Calculated properties

Compound & Theory & Remark & Adatom–Pd bond length (shortest) at the lowest-barrier diffusion transition state [Å] & Adatom z coordinate at the saddle point of the easiest hop, with the clean surface's topmost atom at z = 0 [Å] & q$_{Bader}$ at the saddle point of the easiest hop [e] & Magnitude of the Hirshfeld atomic spin population N↑ − N↓ of the adatom at the easiest hop's saddle point [Bohr magnetons] \\
\hline
lone Cu adatom on the Pd-alloyed Mo(110) surface, with Pd in 25% of top-layer sites & r2SCAN+rVV10 & the added element's arrangement is assumed & 2.43 & 1.86 & -0.09 & 0.00 \\